Computed values

According to r2SCAN, a vacancy of Cd next to interstitial H in zinc-blende CdTe (F-43m) (charge -1, atom: Te with 1 H at 1.67 Å and 3 Cd at 2.91 Å, 1.7 Å from the defect) has a net Bader charge on Te in the ground state of -0.13 e and a Bader charge difference Δq of Te (defective minus pristine crystal) of 0.47 e. According to HSE06 at r2SCAN's lattice, a Mg(Al)-N(O) pair in rhombohedral LaAlO3 (No. 167) (charge state +4, C1 symmetry) has an interatomic distance d_N–O from the defect N, averaged over 2 adjacent O atoms of 1.250 Å and an interatomic distance d_Mg–O from the defect Mg, averaged over 4 adjacent O atoms of 1.921 Å. According to rev-vdW-DF2, an ordered monolayer of the aminosilane C10H17NSi (O-H* + R-SiMe2(NMe2) → O-SiMe2R* + HNMe2, R = phenyl) on Si(111), with one OH on each top Si atom (3.13 molecules per nm², 2 per cell) (remark: not checked against measurements; includes a rearrangement of the surface) has a reaction energy per molecule relative to the uncoated surface and gas-phase molecules (negative = favorable) of -0.61 eV and a ΔE_rxn per unit area (vs uncoated surface + gas, negative if exothermic) of -1.9 eV/nm². According to ωB97M-V without VV10//ωB97X-D3(BJ), gaseous LaCp2H (name: bis(cyclopentadienyl)hydridolanthanum) (remark: not checked against measurements) has an isotropic static electronic polarizability of 22.9 Å3. At the harmonic transition-state theory on optB88-vdW//rev-vdW-DF2 level, MoO2F2(ads) → MoO2F(ads) + F(ads) on Mo(110) at a F precoverage of 10.7 nm⁻² (1.12 nm² of surface per periodic cell) (remark: the same calculation in rev-vdW-DF2 missed its lab check on clean surfaces' barriers; the layer rearranges into a higher form than its reference, and a lower one may exist; the layer has a lower arrangement that the search missed; the saddle has no imaginary mode on a rigid slab; an earlier saddle may be higher; may be too fast, as any rise to the separated fragments isn't counted) shows a log10 of the rate constant of the forward reaction in s⁻¹ at 200 °C of 11.2, a log10 of the rate constant of the forward reaction in s⁻¹ at 300 °C of 11.4 and a log10 of the rate constant of the forward reaction in s⁻¹ at 400 °C of 11.5. At the r2SCAN ΔSCF on r2SCAN+rVV10 geometries level, an F atom (bonded to N of the surface) of reacted ClF3 (split into ClF2 (with no bond to the surface) and F (on N)) on β-Si3N4(0001) surface with 6.0 NH2 and 6.0 NH groups per nm² (adsorbed at a surface density of 0.67 × 10¹⁴ per cm²) (remark: not checked against measurements; other products may be lower) shows an initial-state part of the F 1s BE shift, referenced to F bonded to Cl in gaseous ClF3, mean over 3 such atoms of -0.66 eV. According to HSE06 on r2SCAN geometries, an O atom (bonded to 2 Ga and 1 Zn; 3.23 Å from the defect) at interstitial H (charge +1; as a hydroxyl; nearest metals Ga at 2.4 Å, Ga at 2.6 Å, Zn at 2.6 Å, Ga at 2.6 Å and Zn at 3.2 Å) in amorphous GaZnO_x (Ga/Zn = 2/1) (remark: such values missed their lab check; a learned potential made the glass) has a ¹⁷O QCC (C_Q) of 5.69 MHz. According to LDA on r2SCAN+rVV10 geometries, a shorted capacitor of tetragonal (P4mm) PbZr0.5Ti0.5O3 (001) between LaO-ended LaNiO3(001) electrodes (17 cation planes thick, ending in (Zr,Ti)O2, ordered alloy, cubic perovskite LaNiO3 strained to fit the film, abrupt single-domain model) (remark: not checked against measurements; the electrode is strained by up to 5.1%; sensitive to spin; carriers spilled into the film in r2SCAN+rVV10, so barriers and fields reflect a pinned band edge, not the interface) has a through-thickness electric field in the film (positive along P, negative against it) of -5.0 MV/cm. According to PBEsol on HSE06 geometries, an N dangling bond (backed by three Ga) (charge -1; 1.1 Å into the GaN from the interface at the N face (000-1) of GaN; nearest its centre are N at 0.0 Å, Ga at 1.8 Å and Ga at 1.9 Å) in a stack of (0001) GaN capped with Al2SiO5 (remark: atoms' shifts narrowly missed their lab check; one small model of the interface) has a defect-induced initial-state N 1s core-level shift for one atom 0.0 Å from the defect center of -1.94 eV, a defect-induced initial-state Ga 2p core-level shift for one atom 1.8 Å from the defect center of -0.82 eV, a defect-induced initial-state Ga 2p binding-energy shift for one atom 1.9 Å from the defect center (lower-valued of 2 site types at that distance) of -0.89 eV, a defect-induced initial-state Ga 2p binding-energy shift for one atom 1.9 Å from the defect center (higher-valued of 2 site types at that distance) of -0.82 eV, a defect-induced initial-state Ga 2p core-level shift for one atom 3.1 Å from the defect center of -0.47 eV and a defect-induced N 1s BE shift without final-state effects (mean of 3 atoms 3.1 Å from the defect center, lower signed value of the 2 site types there) of -0.56 eV. According to r2SCAN+rVV10, an unsupported ultrathin film of alpha-phase Al2O3 (corundum, R-3c) consisting of 7 cation layers parallel to (0001) (indexed on a 4.8 × 4.8 × 13.0 Å cell, 2×2 cell, bare, doped with 2 N for O and 1 O vacancy per 78 Å² cell, dopants in the outermost cation layer) (remark: not checked against measurements) has a N dopant formation energy with NH3 as the source and H2O as the sink of 4.269 eV per N and a change in the vacuum level difference across the slab relative to the undoped slab (surface closer to the dopants minus surface farther away) of 0.60 eV. At the r2SCAN+rVV10//rev-vdW-DF2 level, the dissociation of adsorbed CH2C(C)O into adsorbed CHC(C)O and H on the Al/Ru-terminated RuAl(110) surface (remark: not checked against measurements; the slab's lower magnetic state isn't used) shows a reaction energy relative to isolated adsorbed species, without coadsorbate interactions of 0.27 eV. At the optB88-vdW on rev-vdW-DF2 geometries level, an ordered monolayer of the thiol C11H24OS (R-SH → RS* + H*, R = 11-hydroxyundecyl, H* on a surface anion) on adsorbate-free AlN(10-10) (3.24 × 10¹⁴ molecules/cm², 1 per cell) (remark: not checked against measurements) shows a reaction energy per molecule relative to the uncoated surface and gas-phase molecules (negative = favorable) of -4.29 eV. At the r2SCAN+rVV10 level, a Mg adatom on bare GaN(10-10) (remark: this method missed its lab check on barriers; a lower site may have been missed; the adatom is metastable, as it's lower once it enters or rearranges the surface) shows a hopping barrier along the easiest diffusion direction of 0.297 eV and an E_d (hopping, second easiest direction) of 1.223 eV. According to r2SCAN, GeTe (No. 160) (polar rhombohedral structure, in compression along [10-10], other stresses relaxed) (remark: past the first instability in r2SCAN) has a deformation energy (20% compressive strain) of 198.6 meV/atom, a deformation energy (21% compressive strain) of 218.6 meV/atom, a deformation energy (21.7% compressive strain) of 232.2 meV/atom, a deformation energy (22% compressive strain) of 238.9 meV/atom, a deformation energy (22.5% compressive strain) of 248.8 meV/atom and a deformation energy (23% compressive strain) of 258.5 meV/atom. According to RPBE//r2SCAN+rVV10, the reaction Zr* + CO(g) → Zr(CO)* at the added Zr atom (originally bonded to 6 F) on β-ZrF4(100) slab with one ZrF4 unit added (simulation cell with a 1.54 nm² cross-section parallel to the surface) (remark: not checked against measurements) has a reaction energy of the ligand uptake step of -0.13 eV. According to r2SCAN with a full core hole, an O atom (neighbours Ga at 1.84 Å (which has 4 O), Ga at 1.87 Å (5 O), Ga at 1.91 Å (4 O)) in amorphous InGaO_x (In/Ga = 1/2) (melt-quench model no. 8, without defects, 1 eV smearing, energy calibration from the experimental ZnO peak position) (remark: such values missed their lab check; a learned potential made the glass) has an oxygen K-edge XAS onset (0.25 Mb cross-section threshold) of 533.47 eV, a center of mass of the O K-edge XAS spectrum between 528 and 548 eV of 538.91 eV and an O K-edge XAS peak position (only peak) of 535.9 eV.